MoBe22 (Fd-3m): calculated and measured properties

### Band gap
| source | value | notes |
|---|---|---|
| expt. | 0 eV | cubic, like Be22Re, a metal, no gap |
| r2SCAN meta-GGA | 0.00 eV | calculated |

### Density
| source | value | notes |
|---|---|---|
| expt. | 2.485 g/cm³ | X-ray density |
| r2SCAN meta-GGA | 2.53 g/cm³ | calculated |